First-principles data

| compound | symmetry | system | method | remark | substitution energy [eV] |
|---|---|---|---|---|---|
| Sc5GaN6 | C2/m, No. 12 | magnesium dopant on a scandium site (site 1 of 3), substituted fraction x = 1/10 | r2SCAN meta-GGA | doubtful: it includes the strain energy of another functional's geometry | 3.64 |
| MoN | P63/mmc | P substituting for N, 1 in 16 | SevenNet-0 (machine-learned potential) | - | 0.80 |
| GeSi11 | P3m1, No. 156 | cobalt dopant on a silicon site (site 3 of 11), substituted fraction x = 1/33 | GGA-PBE | doubtful: it includes the strain energy of another functional's geometry | 1.90 |
| SnGe7 | R3m | Ga substituting for Ge (site 6 of 7), 1 in 28 | GGA-PBEsol | - | -0.05 |
| K2NiF4-type Rb2MgF4 | I4/mmm | Au substituting for Mg, 1 in 5 | GGA-PBE | doubtful: it includes the strain energy of another functional's geometry | 8.83 |
| shandite Rh3Sn2S2 | R-3m | P substituting for S, 1 in 8 | r2SCAN meta-GGA | - | 0.14 |
| Si5GeN8 | Pm, No. 6 | indium dopant on a silicon site (site 1 of 5), substituted fraction x = 1/10 | revPBE+D3(BJ) | doubtful: it includes the strain energy of another functional's geometry | 6.27 |
| Mg5Au | R32 | Cu substituting for Au, 1 in 4 | rVV10 | doubtful: it includes the strain energy of another functional's geometry | 1.31 |